Calculated properties

rev-vdW-DF2 predicts that the band of the scissor of NH2 bonded to Ge (one mode per cell) at the reacting site after the step NH3(g) → NH2* + H* (at the two atoms of one dimer (bare Ge and bare Ge)) on otherwise H-covered Si(001)-2×1 (2.4 nm² cell) (remark: not checked against measurements; the product may have lower forms) has an I_IR per cell (E ⊥ surface) of 2.2 km/mol.